Crystal, Symmetry, Case, Method, Remark, Result
MnSnN2, C2/m, "+2.4% biaxial strain in the (010) plane, other dimensions held", PBE, doubtful, density of electronic states g(E) within roughly 0.4 eV on either side of the Fermi level 0.082 states/eV per atom
In₃Ga₂Sb₃As₂, No. 44, -, PET-OMat-S (machine-learned potential), -, shear modulus (VRH average) 23.41 GPa; VRH Young's modulus 59.54 GPa
PtPdGeSi, Pmn21, -1% uniaxial strain along [001], PBEsol, -, maximum first-shell Pd–neighbour separation r_max 3.074 angstrom; average transverse strain 0.365 %
HfWN2, P3m1, -, PBEsol, -, crystal density 12.54 g cm⁻³; average nearest-neighbor distance ⟨dNN⟩ 1.996 angstrom; a-axis lattice constant 3.135 angstrom; unit-cell edge length c 6.069 angstrom; average distance from the Hf site to its 4 nearest neighbors 2.056 angstrom